DFT results

glassy InGaZnO4, O atom (bonded to 3 In and 1 Zn; 2.61 Å from the defect) at an O vacancy holding two H (charge 0; as two H on metals; the missing O was bonded to 2 In, 1 Ga and 1 Zn; nearest metals Ga at 2.1 Å, In at 2.2 Å, Zn at 2.3 Å, In at 2.5 Å and Zn at 3.2 Å) by LAK on r2SCAN geometries (remark: such values missed their lab check; a learned potential made the glass; the sign means little, as η is near 1) => quadrupole coupling C_Q of ¹⁷O -1.28 MHz